First-principles data

1. rhombohedral La4ZnAg2Ga in R-3m, rhombohedral, R-3m ordering, 100% unlike pairs: PET-OMAD-S (machine-learned potential) average volume per atom 26.0 Å^3/atom